Simulation summary

compound	space group	theory	average distance between Si and its 3 nearest neighbours [angstrom]
Li$_{2}$La$_{2}$Si$_{2}$Ge	Cmc2$_{1}$, no. 36	GGA-PBEsol	2.570